{"compound": "Ti3Rh", "space_group": "Cmcm, orthorhombic", "system": "(001) face, 4.4 Å film", "method": "PBEsol+DMFT", "largest long-lived d-shell local moment in the paramagnetic state [μ_B]": 0.286, "largest unscreened (instantaneous) d-shell local moment [μ_B]": 1.703, "quasiparticle mass enhancement": 1.233}